Q: What does r2SCAN on r2SCAN+rVV10 geometries give for a C atom (in C2H6Al; bonded to 3 H and Al; one of 2 alike) of reacted AlMe3 (split into C2H6AlCl (with Cl from the slab, with no bond to the surface) and CH3 (on Si)) on Si(100)-(2×1), with one Cl on each dimer atom (coverage 0.85 per nm²) (remark: other products may be lower)?
A: The Bader effective charge of carbon in the ground state is -0.70 e, the final-state Bader charge of C, including the core-hole charge is -1.39 e and the gain in QTAIM electron population of the adsorbate due to the core hole (exaggerates the charge transfer) is 0.14.